{"formula": "V2Te", "sg": "Pmmn, orthorhombic", "xc": "r2SCAN meta-GGA", "energy of formation [eV/atom]": -0.13}
{"formula": "(001) ordered Hf0.5Ti0.5Si2 surface", "sg": "Amm2, orthorhombic", "xc": "r2SCAN meta-GGA", "surface energy [J/m2]": 1.83}